formula & symmetry & theory & crystallographic density D_x [g/cm3] & E_compound − E_competing phases [meV/atom] & cohesion energy [eV per atom] & DOS at the Fermi level [per eV per atom] \\
\hline
Mo2 Ni3 Si1 & R-3m & r2SCAN & 9.12 & -60 & 5.33 & 0.64 \\
Fe2 Ge3 Ti4 & Amm2 & PBE & 6.46 & 79 & 5.20 & 0.96 \\